Calculated properties

Calculations on the gas-phase dissociative ionization e⁻ + ScCl2(SMe) → ScCl(SMe)⁺ + Cl + 2 e⁻ with r2SCAN-D4//ωB97X-D3(BJ) (remark: not checked against measurements) yield a 0 K thermochemical limit for the reaction of 11.69 eV.
With HISS, we obtain for chromium incorporated on the gallium sublattice in GaAs (gallium monoarsenide) (net spin 3 μB at charge 0 and 4 μB at charge -1) (remark: such values missed their lab check) a lattice relaxation energy in charge state 0, starting from the relaxed structure of charge state -1 of 0.15 eV, a Huang–Rhys factor S for relaxation in charge state 0 from the geometry of charge state -1 of 11, an accepting-mode phonon energy ħΩ for charge state 0, along the 0/-1 configuration coordinate of 14 meV, a lattice relaxation energy in charge state -1, starting from the relaxed structure of charge state 0 of 0.15 eV, a Huang–Rhys factor S for relaxation in charge state -1 from the geometry of charge state 0 of 10 and an accepting-mode phonon energy ħΩ for charge state -1, along the 0/-1 configuration coordinate of 14 meV.
With HSE06 (partly with r2SCAN force constants) + T-matrix and Boltzmann transport, we obtain for lithium incorporated on the indium sublattice in ZnInGaO4 (IGZO) (space group R3m, rhombohedral) (ordered model, charge -2, no free-carrier scattering, 1e20 defects/cm³) (remark: the same calculation in r2SCAN missed its lab check on dopants that give free carriers; the real, disordered material conducts heat much less well; rough, as an atom is too loosely held to be harmonic) a mean inverse phonon lifetime at 0.5 THz from the defect mass difference alone of 0.012 ns⁻¹, a mean inverse phonon lifetime at 1 THz from the defect mass difference alone of 0.18 ns⁻¹, a mean inverse phonon lifetime at 1.5 THz from the defect mass difference alone of 0.87 ns⁻¹, a mean inverse phonon lifetime at 2 THz from the defect mass difference alone of 2.0 ns⁻¹, a mean inverse phonon lifetime at 3 THz from the defect mass difference alone of 12 ns⁻¹ and a mean inverse phonon lifetime at 4 THz from the defect mass difference alone of 31 ns⁻¹.
Calculations on an O atom (bonded to 3 In and 1 Ga; 3.47 Å from the defect) at an O vacancy (charge +2; the missing O was bonded to 3 In and 1 Ga; nearest metals Ga at 2.1 Å, In at 2.5 Å, In at 2.5 Å, In at 2.6 Å and Zn at 2.8 Å) in amorphous oxide with a metal composition of In:Ga:Zn = 4:1:1 with HSE06 on r2SCAN geometries (remark: such values missed their lab check; a learned potential made the glass; the sign means little, as η is near 1) yield a ¹⁷O NMR quadrupolar coupling parameter C_Q of 1.82 MHz.
Calculations on a neutral C atom on Ge's site in clean Ge(001)-2x1 (1.28 nm² cell) with r2SCAN+rVV10 yield an average C–host bond length in the topmost atomic layer of 1.94 angstrom, an average carbon–host bond length (carbon in the second atomic layer) of 2.07 angstrom, a mean length of the C atom's bonds to the host (in the third atomic layer (between the dimer rows)) of 2.10 Å, a mean length of the C atom's bonds to the host (in the third atomic layer (under a dimer row)) of 2.05 Å, a mean length of the C atom's bonds to the host (in the fourth atomic layer (between the dimer rows)) of 2.11 Å and a mean length of the C atom's bonds to the host (in the fourth atomic layer (under a dimer row)) of 2.06 Å.
With r2SCAN+rVV10, we obtain for the etch step (*O)2SiF2 + CF4(g) → (*O)SiF3 + *OCF3 (CF4 breaking the Si-O back bond) on amorphous SiO2 slab carrying 4.1 F atoms per nm² of surface (at the Si that starts bonded to F at 1.56, F at 1.58, O at 1.60 and O at 1.61 Å, whose 1.61 Å bond breaks, 1.45 nm² cell) (remark: one patch of a glass that a learned potential made; one site of one small amorphous model; the surface is metastable, as it has a lower form) a Si-F distance at the transition state (a bond that the reaction forms) of 1.74 Å, a O-C distance at the transition state (a bond that the reaction forms) of 2.31 Å, a scissile F–C bond length in the transition structure of 2.26 angstrom, a scissile Si–O bond length in the transition structure of 1.71 angstrom and a lower bound on the imaginary frequency of the transition state of 213 cm⁻¹.
With hybrid DFT (HSE06), we obtain for the O-site N dopant in a-Ga2O3 (at an O site originally bonded to Ga at 1.86 Å, Ga at 1.86 Å, Ga at 1.91 Å) (remark: a learned potential made the glass; not checked against measurements, and a related check on crystals missed; a single hole may be bound too weakly; one site in one model) a (−1/0) defect level below the bottom of the conduction band of 1.83 eV and a (−1/0) defect level above the top of the valence band of 1.85 eV.
With HSE06 on r2SCAN geometries, we obtain for an O atom (bonded to 2 Ga and 1 Zn; 3.90 Å from the defect) at interstitial H (charge +1; as a hydroxyl; nearest metals Zn at 2.4 Å, Zn at 2.5 Å, Ga at 2.6 Å, Zn at 2.7 Å and In at 2.7 Å) in amorphous In-Ga-Zn oxide (In:Ga:Zn = 1:3:2) (remark: such values missed their lab check; a learned potential made the glass) a ¹⁷O NMR quadrupolar coupling parameter C_Q of 5.44 MHz.
Calculations on a nitrogen vacancy in AlN (aluminium nitride) (charge +3, atom: N with 5 Al at 1.93 to 2.20 Å, 4.8 Å from the defect) with PBEsol ΔSCF on r2SCAN geometries (remark: such values missed their lab check) yield a N 1s XPS chemical shift relative to the defect-free host of 1.71 eV.
Calculations on an O atom (neighbours In at 2.02 Å (which has 4 O), In at 2.08 Å (6 O), Zn at 2.14 Å (5 O)) in amorphous In-Ga-Zn oxide (In:Ga:Zn = 2:1:2) (defect-free, quenched sample 2, 1 eV broadening, energy scale calibrated to ZnO's measured peak) with LAK with a full core hole on r2SCAN geometries (remark: not checked against measurements; a learned potential made the glass) yield an O K-edge absorption intensity at the top of peak 1 of 3 (as a cross section) of 0.76 Mb, an O K-edge absorption cross section at the 2nd of 3 peaks of 0.66 Mb and a peak absorption cross section σ_peak at the oxygen K edge (3rd peak out of 3) of 0.68 Mb.
With PBEsol at r2SCAN's lattice, we obtain for aluminum incorporated on the zirconium sublattice paired with hydrogen in an interstitial position in m-zirconium(IV) oxide (charge -2, C1 symmetry) a shortest H–Zr bond length at the defect (72-site supercell, single k-point) of 1.975 angstrom and a mean Al–O distance over 4 neighbors of the defect Al atom in a 72-site cell with one k-point of 1.910 angstrom.
Calculations on Ta2N (tantalum heminitride) (space group P-3m1, trigonal) with TASK (remark: not checked against measurements) yield a SF, summed over both spins of 31.8 Å⁻², an average carrier speed at the Fermi level of 8.44 ×10⁵ m/s and a N(EF) of 0.355 states/(eV atom).